Simulation summary

Ag₂In₂Te₃Se (space group C2)
functional: r2SCAN
bulk modulus: 44 GPa

strontium mononitride (space group C2/m), (001) facet, 19.9 Å film
functional: PBEsol
density of states within about 0.2 eV of the Fermi level: 0.584 states/eV per atom

Zr₂AlC (space group R3̄m), (112̄0) facet, 6.6 Å film
functional: LDA
remark: doubtful: it includes the strain energy of another functional's geometry
surface energy: 2.35 J/m²

WTiV₂O₈ (space group Cmmm)
functional: HSE06
largest spin moment on one atom: 1.779 μB

ScRhCu₂ (space group P4/mmm), Fe substitutional on Rh (Fe_Rh), 1 in 8
functional: r2SCAN
remark: doubtful
substitution energy: 2.61 eV

Ca₄AuAg₂In (space group R3̄m)
functional: PBEsol
density of states within about 0.4 eV of the Fermi level: 0.592 states/eV per atom

Mg4Pt2InAl (space group P-6m2), (11-20) surface, 6.7 Å film
functional: HSE06
calculated band gap: 0.00 eV

Cu₂I₄BrCl (space group Pm)
functional: DD-PBE0
calculated band gap: 1.28 eV

Ga2SnI6 (space group R3), sheet, 4 layers
functional: MS0
electron affinity: 3.58 eV

La₃ZnAl₃Si₂ (space group P6̄2m), (101̄0) facet, 18.7 Å film
functional: HISS
calculated band gap: 0.00 eV

ZrTi₂WN₂ (space group Amm2), (010) facet, 10.4 Å film
functional: LDA
work function: 3.12 eV

SnGe₂C (space group P6̄m2), neutral C self-interstitial (Cᵢ), 32-atom cell, from the pure elements
functional: r2SCAN
formation energy: 3.39 eV

In₃P₂As (space group Cc)
functional: r2SCAN
volume: 26.6 Å³ per atom

TiNbMo₆ (space group Amm2), neutral H at an interstitial site (Hᵢ), 32-atom cell
functional: r2SCAN
largest shift of a host atom: 0.073 Å

InSbTe₂ (space group R3m), (112̄0) facet, 6.4 Å film
functional: HSE06
electron affinity: 4.13 eV

Cu₄Sn₃Bi (space group Pmm2)
functional: r2SCAN
calculated band gap: 0.00 eV

AgIBr₂ (space group C2/m)
functional: rMGGAC
remark: doubtful
hole mass (harmonic mean over directions): 0.924 m_e

Sr₂SeI₂ (space group C2/m)
functional: HSE06+D3
lattice constant a: 4.576 Å
lattice constant c: 32.67 Å
density: 4.270 g/cm³
mean distance to the nearest neighbour: 3.204 Å
mean distance from Se to its 6 nearest neighbours: 3.174 Å

MgPbBr₄ (space group P2/m), Sn substitutional on Pb (Sn_Pb), 1 in 4
functional: PET-OMat-S+D3(BJ) (machine-learned potential)
substitution energy: 0.35 eV

Ca2AgIn (space group Fm-3m)
functional: MACE-MPA-0 (machine-learned potential)
remark: without LO-TO splitting
highest zone-center phonon frequency: 155 cm⁻¹

Hf₂TiNi₄Si₄ (space group Immm), Ag substitutional on Ni (Ag_Ni), 1 in 12
functional: r2SCAN
density of states within about 0.4 eV of the Fermi level: 0.400 states/eV per atom

BaAg (space group Pnma), (010) facet, 7.3 Å film
functional: LDA
density of states within about 0.2 eV of the Fermi level: 0.669 states/eV per atom

In₂GaAl₃N₆ (space group Pm), neutral N self-interstitial (Nᵢ), 24-atom cell, from the pure elements
functional: PBEsol
formation energy: 3.50 eV

Fr₃Ag₃Sb₂ (space group R3̄m)
functional: r2SCAN
volume: 39.5 Å³ per atom

Cd3Se2Te (space group Imm2)
functional: vdW-DF-cx
calculated smallest direct gap: 0.333 eV

InGaN₂ (space group Cm), O substitutional on N (O_N) (site 8 of 8), 1 in 16
functional: MACE-MPA-0 (machine-learned potential)
substitution energy: -2.23 eV

AgBiF5 (space group C2/c), Cu substituting for Ag, 1 in 4
functional: WC
density of states within about 0.4 eV of the Fermi level: 0.257 states/eV per atom
net spin moment of the cell: 0.079 μB
largest spin moment on one atom: 0.016 μB

La₂Rh₃AuGa₄ (space group P4̄m2)
functional: r2SCAN
density of states within about 0.4 eV of the Fermi level: 0.706 states/eV per atom

Ba₂MnO₃ (space group C2/c), Sr substitutional on Ba (Sr_Ba) (site 2 of 2), 1 in 8
functional: r²SCAN+rVV10
remark: not the ground state
calculated widest gap near the Fermi level: 1.292 eV
calculated gap between filled and empty levels: 1.292 eV

Ba₃Ga₂Ge₂ (space group Immm), Pb substitutional on Ga (Pb_Ga), 1 in 10
functional: HSE06
density of states within about 0.4 eV of the Fermi level: 0.306 states/eV per atom

ferroelectric LN, Se substitutional on O (Se_O), 1 in 24
functional: HSE06
remark: doubtful: the cell isn't fully relaxed
calculated widest gap near the Fermi level: 2.749 eV
calculated gap between filled and empty levels: 2.749 eV
measured: undoped LiNbO3 (R3c): optical gap = 3.78 eV (single crystal, indirect, non-reduced crystal, optical absorption)

MoMnGaC (space group P-3m1), (11-20) surface, 5.9 Å film
functional: r²SCAN+rVV10
work function: 4.11 eV